- in-plane Pd diffusion at the Cu(111)/TiN(111) coincidence interface (N-terminated TiN), lattices matched 4:3 by surface cells, in-plane rotation 30°, TiN lattice strained to fit by -2.4% and -2.4%: r²SCAN (remark: this method missed its lab check; an idealized interface) Pd_Cu–V_Cu pair migration barrier along [-101] 1.10 eV, Pd_Cu–V_Cu pair migration barrier along [1-21] 1.10 eV
- volume diffusion of palladium in copper: r²SCAN (remark: this method missed its lab check) Em of the substitutional Pd–Cu vacancy pair 0.95 eV